PET-OMat-S (machine-learned potential) predicts that CsKCd2P2 (P-3m1) has a B_0 of 27 GPa.
r2SCAN gives orthorhombic InGa3Al2P6 (Pmm2) a harmonic mean of the directional hole effective masses of 0.388 m₀.
LDA gives h-BN (P63/mmc) (uniaxial [11-20] strain of +0.5%) a strain energy of 0.570 meV/atom and a longitudinal stress in uniaxial tension (+) or compression (−) of 4.274 GPa.
r2SCAN+D3(BJ)-ATM predicts that Rb2AgRhH6 (P-3m1) has a m_e* of 0.77 m₀.
r2SCAN gives tetragonal Rb2NbSeBr5 (I4mm) (remark: doubtful) a m_e* of 1.47 m₀.
PBEsol gives tetragonal Gd3GaO (P-4m2) a mass per unit volume of 8.929 g cm⁻³, an avg. NN distance r_NN of 2.542 Å, an a-axis lattice constant of 4.698 Å, a unit-cell parameter c of 4.697 Å and a mean distance d_avg of the 12 nearest atoms from the Ga site of 3.322 Å.
HSE06 predicts that monoclinic SrZrAs2O8 (C2/m) has a cell volume per atom of 15.2 A^3/atom.
PET-OMAD-S (machine-learned potential) predicts that orthorhombic BaSnZnSb2 (Cmc21) (under 3 GPa) has a wavenumber of the lowest-lying optical phonon at the Brillouin zone centre (negative if imaginary) of 43.57 cm-1.
MACE-MPA-0 (machine-learned potential) gives tetragonal LaNiPdAs2 (I-4m2) ((110)-plane biaxial strain: +0.5%) (remark: without LO-TO splitting) a highest Γ-point phonon frequency of 210 cm-1.
PBEsol gives orthorhombic Sc2Se3 (Pnma) ((001)-plane biaxial strain: +3%) (remark: without LO-TO splitting) a highest Γ-point phonon frequency of 268 cm-1.
ωB97X predicts that Cd2SeTe (Pmm2) has a computed E_g of 5.26 eV.
PBEsol predicts that hexagonal YLuAl6 (P-6m2) (remark: without LO-TO splitting) has a highest Γ-point phonon frequency of 329 cm-1.
r2SCAN predicts that MgCd7SSe7 (P3m1) has an a-axis lattice constant of 4.303 Å, a unit-cell parameter c of 28.04 Å, a mass per unit volume of 5.157 g cm⁻³ and an avg. NN distance r_NN of 2.618 Å.
rVV10 gives TiAs2S6 (R3) (-0.75% biaxial strain in the (0001) plane) (remark: without LO-TO splitting) a highest Γ-point phonon frequency of 376 cm-1.
r2SCAN gives rhombohedral AgZnSH (R-3m) a heat of formation of -0.18 eV per atom.
PBEsol gives orthorhombic HgZn3SeTe3 (Amm2) a G_Hill of 20.12 GPa, a Hill-averaged Young's modulus of 53.16 GPa, a ν (Hill average) of 0.321, an aggregate compressional wave velocity V_P of 3.466 km s⁻¹, an aggregate shear-wave velocity V_S of 1.780 km s⁻¹ and a θ_D from the mean sound velocity of 195.3 K.
PET-OMAD-S (machine-learned potential) gives rhombohedral ordered In0.75Al0.25Bi (R3m) a stiffness matrix element C44 of 14.54 GPa, a ν (Hill average) of 0.306, an aggregate compressional wave velocity V_P of 2.889 km s⁻¹, an aggregate shear-wave velocity V_S of 1.527 km s⁻¹ and a θ_D from the mean sound velocity of 153.4 K.
r2SCAN gives rhombohedral ordered Hg0.8Zn0.2S (R3m) a cell volume per atom of 24.7 A^3/atom.
PBEsol gives rhombohedral Lu2BiSbO6 (R3) ((0001)-plane biaxial strain: +1%) an ε(0) of 14.3.
HSE06 predicts that tetragonal RbNa2CuS2 (I4/mmm) has an a-axis lattice constant of 4.876 Å, a unit-cell parameter c of 13.84 Å, a mass per unit volume of 2.615 g cm⁻³ and an avg. NN distance r_NN of 2.561 Å.
optB88-vdW+SOC gives tetragonal Sr4CoCuAg2N2 (I4/mmm) a net spin moment of 0.12 μB/atom.
optB88-vdW predicts that La3AlO (Pm-3m) (+3.38% shear strain between [110] and [001]) has a computed E_g of 0.00 eV.
r2SCAN+SOC predicts that trigonal Ta2Nb4C3 (P-3m1) has a cell volume per atom of 14.0 A^3/atom.
rVV10 gives MgAuPtAl (F-43m) a heat of formation of -0.66 eV per atom.